Calculated properties

We ran r2SCAN meta-GGA on NbFePd14 intermetallic (space group P4/mmm) and found that its density of states N(E) averaged over approximately EF ± 0.4 eV is 0.914 states/eV per atom, its spin polarisation in the vicinity of the Fermi level is -13.35 % and its largest atomic spin magnetic moment is 3.608 Bohr magnetons.